Computed values

the aqueous-phase peracetic acid oxidation of the Si-Sn bond in a Si(OH)$_3$-SnH$_3$ cluster representing SiGeSn (3 further explicit waters, etchant at 1 mol/L, a second alternative to the lowest path found, multistep oxidation) was studied in PBE0-D3(BJ)/SMD//B3LYP-D4 (remark: this method missed its lab check), where its activation free energy at 25 °C (largest rise from the reactants or any earlier minimum) equals 74.0 kJ mol⁻¹.

SiH$_3$-H Si-H oxidation by H$_2$O$_2$ with HCl, aqueous (3 extra explicit H2O, preassociated etchant at 1 mol/L, concerted oxidation) was studied in ωB97M-V/C-PCM//B3LYP-D4 (remark: this method missed its lab check; another saddle is lower in this method), where its activation free energy at 25 °C (largest rise from the reactants or any earlier minimum) equals 151.6 kJ mol⁻¹ and its log10 of the per-bond transition state theory rate in s⁻¹ at 25 °C with 1 M preformed etchant complex equals -13.8.

the aqueous cleavage of the In-O bond of [In(OH)3-OSi(OH)3]⁻ (a cluster model of a silicate of In) by H3PO4 (3 further explicit waters, etchant at 1 mol/L, an alternative to the lowest path found, a path on which the metal first binds the new group) was studied in PBE0-D3(BJ)/SMD//B3LYP-D4 (remark: this method missed its lab check; a structure keeps a stray imaginary mode; the metal has fewer neighbors than in many solids, so may react far more easily than its film; the metal may hold too few waters; ωB97M-V's barriers on metals are below measured ones; forms with a further bridge, which can be much lower, were left out), where its activation free energy at 25 °C (largest rise from the reactants or any earlier minimum) equals 44.9 kJ mol⁻¹.

neutral Sc–N bond hydrolysis in ScF$_2$(H$_2$O)–NHSc(OH)$_2$(H$_2$O) (ScN cluster model) in water (hydrolytic cleavage in neat water with 3 additional explicit waters) was studied in LC-ωPBE-D3(BJ)/SMD//B3LYP-D4 (remark: this method missed its lab check; the metal has fewer neighbors than in many solids, so may react far more easily than its film; the metal may hold too few waters; ωB97M-V's barriers on metals are below measured ones; forms with a further bridge, which can be much lower, were left out), where its activation free energy at 25 °C (largest rise from the reactants or any earlier minimum) equals 45.6 kJ mol⁻¹ and its log10(k$_{Eyring}$/s⁻¹) per bond at 25 °C in pure water equals 4.8.

Within ωB97M-V/C-PCM//B3LYP-D4, the aqueous oxidation of the Si-Si bond of Si(OH)3-SiH2PH2 (a cluster model of phosphorus-doped silicon) by HO2⁻ (with 3 extra water molecules treated explicitly, 1 mol L⁻¹ etchant, oxidation via a multistep mechanism) (remark: this method missed its lab check) is found to have an activation free energy at 25 °C (largest rise from the reactants or any earlier minimum) of 35.3 kJ mol⁻¹ and a per-bond log10 TST rate (rate in s⁻¹) for 1 M etchant at T = 25 °C of 6.6.

Within r2SCAN-D4/SMD//B3LYP-D4, the aqueous cleavage of the Si-N bond of Si(NHSiH3)2(NH2)-NH2 (a cluster model of silicon nitride) by H3PO4 (3 further explicit waters, etchant at 1 mol/L, an alternative to the lowest path found, associative path) (remark: this method missed its lab check; ωB97M-V's Si-N barriers are far below those from measured etch rates) is found to have an activation free energy at 25 °C (largest rise from the reactants or any earlier minimum) of 21.7 kJ mol⁻¹.

the attack of aqueous F⁻, accompanied by NH$_4$⁺, on SiGe (modeled by the GeH$_2$(OH)-SiH$_3$ cluster) with rupture of the Ge–Si bond (1 mol dm⁻³ preassociated etchant, 3 further water molecules treated explicitly, direct adduct-free route, not the lowest-lying one located) was studied in PBE0-D3(BJ)/SMD//B3LYP-D4 (remark: this method missed its lab check; rough, as a constrained structure stands in for a saddle; ωB97M-V's barriers for Ge and SiGe are far above those from measured etch rates), where its activation free energy at 25 °C (largest rise from the reactants or any earlier minimum) equals 138.2 kJ mol⁻¹.

Within LC-ωPBE-D3(BJ)/SMD//B3LYP-D4, Si–N bond cleavage by aqueous H$_2$F$_3$⁻ in the silicon nitride cluster model Si(NH$_2$)$_2$(OH)-N(SiH$_3$)$_2$ (3 additional explicit waters, etchant concentration 1 mol/L, associative mechanism, alternative to the lowest-energy path located) (remark: this method missed its lab check; the vibrations don't confirm a saddle; ωB97M-V's Si-N barriers are far below those from measured etch rates) is found to have an activation free energy at 25 °C (largest rise from the reactants or any earlier minimum) of 78.8 kJ mol⁻¹.

the aqueous cleavage of the Ge-Ge bond of Ge(OGeH3)(GeH3)2-GeH3 (a cluster model of germanium under its native oxide) by water (in pure water, 3 extra waters treated explicitly, direct reaction without adduct formation, not the most favorable pathway found) was studied in LC-ωPBE-D3(BJ)/SMD//B3LYP-D4 (remark: this method missed its lab check; ωB97M-V's barriers for Ge and SiGe are far above those from measured etch rates), where its activation free energy at 25 °C (largest rise from the reactants or any earlier minimum) equals 158.6 kJ mol⁻¹.

Within ωB97M-V/C-PCM//B3LYP-D4, aqueous germanium–hydrogen bond oxidation in the Ge(SiH$_3$)$_2$(OH)–H cluster model of SiGe with HO$_2$⁻ as the oxidizing agent (3 additional explicit waters, etchant concentration 1 mol L⁻¹, via a stepwise oxidation mechanism, not the lowest route located) (remark: this method missed its lab check; rough, as a constrained structure stands in for a saddle; probably too high, as this functional overestimates saddles with a long O-O bond; ωB97M-V's barriers for Ge and SiGe are far above those from measured etch rates) is found to have an activation free energy at 25 °C (largest rise from the reactants or any earlier minimum) of 113.8 kJ mol⁻¹.

Within LC-ωPBE-D3(BJ)/SMD//B3LYP-D4, the aqueous cleavage of the Si-Si bond of SiH2(SiH3)-SiH3 (a cluster model of silicon) by HF (4 further explicit waters, etchant at 1 mol/L, an alternative to the lowest path found, associative path) (remark: this method missed its lab check) is found to have an activation free energy at 25 °C (largest rise from the reactants or any earlier minimum) of 123.9 kJ mol⁻¹.

Within r2SCAN-D4/SMD//B3LYP-D4, the aqueous cleavage of the Ge-O bond of GeF3-OSi(OH)3 (a cluster model of a silicate of Ge) by HF (3 further explicit waters, etchant at 1 mol/L, a second alternative to the lowest path found, associative path) (remark: this method missed its lab check; rough, as a constrained structure stands in for a saddle) is found to have an activation free energy at 25 °C (largest rise from the reactants or any earlier minimum) of 44.1 kJ mol⁻¹.

the SiH(CH$_3$)$_2$-OSiH$_3$ cluster (model of a silylated oxide or low-k film) undergoing Si-O bond scission by water with H$_3$PO$_4$ assistance in aqueous solution (associative pathway, 3 additional explicit waters, etchant concentration 1 mol/L) was studied in LC-ωPBE-D3(BJ)/SMD//B3LYP-D4 (remark: this method missed its lab check), where its activation free energy at 25 °C (largest rise from the reactants or any earlier minimum) equals 91.5 kJ mol⁻¹ and its per-bond log10 TST rate (rate in s⁻¹) for 1 M etchant at T = 25 °C equals -3.2.

the aqueous cleavage of the Zr-O bond of Zr(OH)3-OZr(OH)3 (a cluster model of ZrO2) by HF2⁻ (3 further explicit waters, etchant at 1 mol/L, a path on which the metal first binds the new group) was studied in r2SCAN-D4/SMD//B3LYP-D4 (remark: this method missed its lab check; the metal has fewer neighbors than in many solids, so may react far more easily than its film; the metal may hold too few waters; ωB97M-V's barriers on metals are below measured ones; forms with a further bridge, which can be much lower, were left out), where its activation free energy at 25 °C (largest rise from the reactants or any earlier minimum) equals 42.8 kJ mol⁻¹ and its per-bond log10 TST rate (rate in s⁻¹) for 1 M etchant at T = 25 °C equals 5.3.

aqueous In-As scission with OH⁻ as the etching species (In(OH)$_2$(H$_2$O)-AsH$_2$ cluster for InAs) (hydrolytic alternative pathway (not the lowest found), 6 added explicit waters, etchant concentration 1 M) was studied in ωB97M-V/SMD//B3LYP-D4 (remark: this method missed its lab check; the vibrations don't confirm a saddle; the metal has fewer neighbors than in many solids, so may react far more easily than its film; the metal may hold too few waters; ωB97M-V's barriers on metals are below measured ones), where its activation free energy at 25 °C (largest rise from the reactants or any earlier minimum) equals 128.3 kJ mol⁻¹.

the aqueous cleavage of the Si-C bond of SiF3-CF3 (a cluster model of a low-k film, as made or after a plasma) by HF (3 further explicit waters, etchant at 1 mol/L, associative path) was studied in LC-ωPBE-D3(BJ)/SMD//B3LYP-D4 (remark: this method missed its lab check), where its activation free energy at 25 °C (largest rise from the reactants or any earlier minimum) equals 126.8 kJ mol⁻¹ and its per-bond log10 TST rate (rate in s⁻¹) for 1 M etchant at T = 25 °C equals -9.4.